First-principles data

crystal & space group & theory & remark & bulk modulus [GPa] & experimental value \\
\hline
AgCuSi$_2$Y & I-4m2 & DFT (PBEsol) & - & 120 & - \\
Ag$_4$ClI$_3$ & Pm-3m & GFN1-xTB (tight binding) & - & 55 & - \\
Ir$_6$TaW & P4/mmm & DFT (PBEsol) & - & 368 & - \\
BiF$_2$SbSr$_2$Zn$_2$ & P4mm & PET-MAD-S 1.6 (machine-learned potential) & doubtful: the cell is unstable against strain in DFT & 48 & - \\
Ca$_3$GeO$_5$ & P-43m & BLYP & - & 91 & - \\
Cl$_3$FRb$_2$Ta & Immm & MACE-MPA-0 (machine-learned potential) & doubtful: it relaxed to a cell whose proportions differ from the given one's by over 8% & 19 & - \\
CoCu$_2$Sn$_2$ & P-6m2 & HSE06 hybrid DFT & - & 120 & - \\
InSbS4 & C2/m & r2SCAN meta-GGA & - & 25 & - \\
Ga$_2$In$_2$S$_2$SeTe & Cm & rVV10 & - & 30 & - \\
CaZn3In & I4mm & DFT (PBEsol) & - & 57 & - \\
HfPSbZr & R3m & DFT (PBEsol) & - & 127 & - \\
BSi2Bi & I-42d & DFT (PBEsol) & - & 89 & - \\
BaCa$_2$O$_4$Sr & Cmmm & DFT (PBEsol) & - & 96 & - \\
HfO$_8$Sn$_3$ & C2/m & r2SCAN meta-GGA & - & 214 & - \\
Sc3S4 & I4/mmm & DFT (PBEsol) & - & 91 & - \\
Ti3Mo & Cmmm & PET-OMAD-S (machine-learned potential) & - & 125 & - \\
Ti3TaO & Pm-3m & vdW-DF-cx & - & 183 & - \\
S$_2$Te$_3$Zn$_5$ & R3m & Stillinger-Weber (force field) & - & 88 & - \\
Y2AlInCl8 & P-1 & rVV10 & - & 21 & - \\
InAl4Sb5 & Imm2 & PET-OMAD-S (machine-learned potential) & - & 50 & - \\
AsAu$_2$BaCaP & C2/m & PET-OMAD-S (machine-learned potential) & - & 66 & - \\
silicon dioxide & C222$_1$ & PET-OMAD-S (machine-learned potential) & - & 18 & SiO2 (amorphous, fused silica): bulk modulus = 38 GPa \\
Pd$_2$VZn & Fmmm & MACE-MPA-0 (machine-learned potential) & - & 139 & - \\
V2W & I4/mmm & PET-OMat-S (machine-learned potential) & - & 206 & - \\